According to r2SCAN, Li interstitial migration in m-hafnium oxide (path: the lowest for long-range travel within one plane, charge +1) (remark: not checked against measurements) has an activation energy for migration under hydrostatic strain, volume change -1.5% of 1.241 eV, an activation energy for migration under hydrostatic strain, volume change +1.5% of 1.175 eV, an Em at -2% biaxial (001) in-plane strain of 1.304 eV, an Em at +2% biaxial (001) in-plane strain of 1.129 eV, a migration energy at -1% strain under uniaxial stress along [100] of 1.184 eV and a migration energy at +1% strain under uniaxial stress along [100] of 1.238 eV.